Calculated properties

## monoclinic zirconium(IV) oxide, Co dopant on a Zr site (Co_Zr), charge -2, spin 3/2, about C1 symmetry, nucleus: Zr with 7 O at 1.97 to 2.34 Å, 3.85 Å from the atom with the most spin
r²SCAN on HSE06 geometries results
remark: not checked against measurements
CQ(⁹¹Zr): -23.0 MHz